Simulation summary

| Crystal | Case | Method | Remark | Reaction energy from the separated reactants to the adsorbed products [eV] |
|---|---|---|---|---|
| amorphous HfO$_2$ with 6.7×10¹⁴ OH/cm² | reaction Hf(NO3)4 → Hf(NO3)3* + NO3* at a full inhibitor layer of butanethiol (bound by BuSH + OH* → C4H9S* + H2O; 3.3 per nm²), less one molecule per cell,, 1.19 nm² cell | r²SCAN+rVV10 | not checked against measurements; in the adsorbed product the ligand only bridges to the surface; one patch of a glass that a learned potential made | -1.36 |